First-principles data

At the revTPSS level, the (11-20) surface plane of Y2RbCsSe4 (space group P-6m2) (film 10.4 angstroms in thickness) shows a computed Eg^dir of 1.947 eV.